Calculations on the HfSnO<sub>4</sub> (100) surface (C2/m) (5.3 Å thick) with MACE-MPA-0 (machine-learned potential) yield a surface formation energy of 1.23 J m⁻². Calculations on the Hg<sub>2</sub>AsI (11-20) surface (R3m) (9.0 Å thick) with PBEsol yield a surface formation energy of 0.10 J m⁻². With PBEsol, we obtain for the (010) surface of AlTaO4 (Pbcn) (5.6 Å film) a surface formation energy of 0.94 J m⁻². With PBE, we obtain for the B2 RhAl (110) surface (8.5 Å thick) a surface formation energy of 1.79 J m⁻². Calculations on the (11-20) surface of MgHgTe2 (R3m) (4.6 Å film) with LDA (remark: doubtful: it includes the strain energy of another functional's geometry) yield a surface formation energy of 0.29 J m⁻². With MACE-MPA-0 (machine-learned potential), we obtain for the Ti<sub>2</sub>NCl (10-10) surface (P-3m1) (5.3 Å thick) a surface formation energy of 0.27 J m⁻². With revPBE, we obtain for the (001) surface of tetragonal WSi2 (I4/mmm) (15.6 Å film) (remark: doubtful: it includes the strain energy of another functional's geometry) a surface formation energy of 2.41 J m⁻². With r2SCAN, we obtain for the NiAl (100) surface (C2/m) (5.3 Å thick) a surface formation energy of 2.12 J m⁻². Calculations on the LaNi<sub>2</sub>Ge<sub>2</sub> (100) surface (I4/mmm) (8.3 Å thick) with LDA (remark: doubtful: it includes the strain energy of another functional's geometry) yield a surface formation energy of 1.49 J m⁻². With WC, we obtain for a (110) slab of stishovite (SiO<sub>2</sub>) (11.8 Å thick) (remark: doubtful: it includes the strain energy of another functional's geometry) a surface formation energy of 1.27 J m⁻². In experiments on SiO2 (phase not stated), the mean surface energy is 0.287 J/m². With PBE, we obtain for the TaW<sub>2</sub>N<sub>3</sub> (10-10) surface (P-62m) (8.6 Å thick) (remark: doubtful: it includes the strain energy of another functional's geometry) a surface formation energy of 1.91 J m⁻². Calculations on the VS<sub>2</sub> (100) surface (P4<sub>2</sub>/mnm) (11.3 Å thick) with PBEsol yield a surface formation energy of 0.54 J m⁻². Calculations on the W<sub>3</sub>GeSi<sub>5</sub> (010) surface (Fmm2) (20.7 Å thick) with r2SCAN+rVV10 (remark: doubtful: it includes the strain energy of another functional's geometry) yield a surface formation energy of 2.77 J m⁻². With PBE, we obtain for the InGa<sub>2</sub>PAs<sub>2</sub> (11-20) surface (P3m1) (6.2 Å thick) a surface formation energy of 0.54 J m⁻². With PET-OMAD-S (machine-learned potential), we obtain for the ZrSiS (100) surface (P4/nmm) (5.3 Å thick) a surface formation energy of 1.87 J m⁻². Calculations on the SrH<sub>2</sub> (111) surface (Fm-3m) (10.2 Å thick) with PET-OMAD-S (machine-learned potential) yield a surface formation energy of 0.37 J m⁻². Calculations on the beta-Si<sub>3</sub>N<sub>4</sub> (0001) surface (5.9 Å thick) with PET-OMat-S (machine-learned potential) yield a surface formation energy of 2.61 J m⁻². When Si3N4 (phase not stated) is measured, the mean surface energy is 1.8 J/m² (powder, clean, not oxidised). Calculations on the V<sub>2</sub>CP MAX phase (11-20) surface (6.1 Å thick) with PET-OMat-S (machine-learned potential) yield a surface formation energy of 2.33 J m⁻². Calculations on the (110) surface of PdNiGeSi (Pmm2) (4.6 Å film) with MACE-MPA-0 (machine-learned potential) yield a surface formation energy of 0.70 J m⁻². Calculations on the Ta<sub>2</sub>V<sub>3</sub>CN<sub>4</sub> (110) surface (I4/mmm) (4.2 Å thick) with PBEsol yield a surface formation energy of 1.33 J m⁻². With PET-OMat-S (machine-learned potential), we obtain for the Ti<sub>3</sub>Cr<sub>3</sub>S (010) surface (Cm) (11.4 Å thick) a surface formation energy of 1.18 J m⁻². Calculations on the ordered In<sub>0.5</sub>Al<sub>0.5</sub>N (010) surface (Pmc2<sub>1</sub>) (5.8 Å thick) with MACE-MPA-0 (machine-learned potential) yield a surface formation energy of 1.38 J m⁻². With PBE, we obtain for the ordered LiCd<sub>0.5</sub>Zn<sub>0.5</sub>P (11-20) surface (R3m) (6.3 Å thick) a surface formation energy of 0.57 J m⁻². With PBEsol, we obtain for the Nb<sub>2</sub>CN (11-20) surface (P3m1) (6.5 Å thick) a surface formation energy of 1.71 J m⁻².